Computed values

compound  symmetry  functional  result
Al2CaSe4  No. 97  r²SCAN  signed distance to the hull of all other phases (positive above) 29 meV/atom
ordered SiSe0.5S1.5  No. 17  vdW-DF-cx  cell volume per atom 22.3 Å3/atom
PdCa3  No. 62  r²SCAN  transport spin polarization (negative if minority spins dominate) 0.0 %; ωp,min over all directions 2.34 eV; free-carrier plasma frequency along the direction where it is highest 2.85 eV; ρλ 28.5 10⁻¹⁶ Ω m²; (ρλ)_min (best transport axis) 25.0 10⁻¹⁶ Ω m²; resistivity–mean free path product along the least favorable axis 35.2 10⁻¹⁶ Ω m²
SnIn3PSe3  No. 156  HSE06  computed energy band gap 0.88 eV